Calculated properties

rev-vdW-DF2 gives SrPd2ZnAl(100) surface [I-4m2, no. 119] (film thickness 6.3 Å) (remark: doubtful: it includes the strain energy of another functional's geometry) a surface energy σ of 1.10 J m⁻².
PBEsol gives the neutral oxygen interstitial in BaZnGa2Al [I-4m2, no. 119] (25-atom supercell) an electronic DOS in a window of about ±0.4 eV centered on the Fermi energy of 0.342 states/eV per atom.